Calculated properties

- Ca3AlSb3 (space group Pnma): r²SCAN+rVV10 calculated E_g 0.57 eV [expt.: band gap = 0.65 eV]